At the transition-state theory on HSE06-D3(BJ)//r2SCAN+rVV10 level, H2 adsorbed on amorphous SiO2 with 4.1 OH nm⁻² after the reaction O-H* + MoOCl4 → O-MoOCl3* + HCl (supercell area of 1.45 nm²) (remark: not checked against measurements; one patch of a glass that a learned potential made; the slab has a lower form) shows a log10 of the rate constant of molecular desorption in s⁻¹ (150 °C) of 11.9, a log10 of the rate constant of molecular desorption in s⁻¹ (250 °C) of 11.8, a log10 of the rate constant of molecular desorption in s⁻¹ (350 °C) of 11.7 and a log10 of the rate constant of molecular desorption in s⁻¹ (450 °C) of 11.6.